Calculated properties

crystal & system & method & remark & result \\
\hline
pristine (100) surface of TiN & reaction LaCp3 → C15H14La* + H* (by C-H scission, on the surface's metal atoms; LaCp3 = tris(cyclopentadienyl)lanthanum), 1.16 nm² supercell, gas pressure 10 Pa & transition-state theory on optB88-vdW//r2SCAN+rVV10 & r2SCAN+rVV10 missed its lab check on sticking probabilities; assumes that the H is carried off & log10 of net reaction events per site per second at 150 °C, disregarding competing reactions 1.1; log10 of net reaction events per site per second at 250 °C, disregarding competing reactions 0.9; log10 of net reaction events per site per second at 350 °C, disregarding competing reactions 0.6; log10 of net reaction events per site per second at 450 °C, disregarding competing reactions 0.4 \\
(101) surface of α-cristobalite SiO₂ at a coverage of 4.9 NH₂ nm⁻² & reaction N-H* + RuCp2 → N-Ru(C5H5)* + CpH (RuCp2 = bis(cyclopentadienyl)ruthenium), 1.63 nm² supercell, gas pressure 10 Pa & transition-state theory on ωB97M-V//r2SCAN+rVV10 & r2SCAN+rVV10 missed its lab check on sticking probabilities; a higher saddle may lie on the way; the slab has a lower form; the surface is metastable, as it has a lower form & log10 of net reaction events per site per second at 150 °C, disregarding competing reactions -25.1; log10 of net reaction events per site per second at 250 °C, disregarding competing reactions -20.4; log10 of net reaction events per site per second at 350 °C, disregarding competing reactions -17.1; log10 of net reaction events per site per second at 450 °C, disregarding competing reactions -14.8 \\
amorphous HfO₂ surface with an OH density of 6.7 nm⁻² & reaction O-H* + HfCl4 → O-HfCl3* + HCl at a full inhibitor layer of benzotriazole (bound by benzotriazole + OH* → C6H4N3* + H2O; 4.2 per nm²), less one molecule per cell,, 1.19 nm² supercell, gas pressure 10 Pa & transition-state theory on HSE06-D3(BJ)//r2SCAN+rVV10 & not checked against measurements; an unconfirmed saddle; one patch of a glass that a learned potential made; with estimated vibrations & log10 of net reaction events per site per second at 150 °C, disregarding competing reactions 0.5; log10 of net reaction events per site per second at 250 °C, disregarding competing reactions 0.0; log10 of net reaction events per site per second at 350 °C, disregarding competing reactions -0.2 \\
bare Cu(111) & reaction [C4H7O2]* + Ru(EtCp)2 → EtCp* + [C4H7O2]Ru(EtCp)* (Ru(EtCp)2 = bis(ethylcyclopentadienyl)ruthenium) at a full inhibitor layer of butanoic acid (bound by nPrCOOH → C4H7O2* + ½ H2; 6.1 per nm²), 1.48 nm² cell, gas at 10 Pa & transition-state theory on rev-vdW-DF2//r2SCAN+rVV10 & not checked against measurements; a surface atom is drawn up, over an unknown barrier; from a constrained structure, not a true saddle; the final products' energy is unknown; with estimated vibrations & log10 of net reaction events per site per second at 150 °C, disregarding competing reactions -82.7; log10 of net reaction events per site per second at 250 °C, disregarding competing reactions -67.0; log10 of net reaction events per site per second at 350 °C, disregarding competing reactions -56.3 \\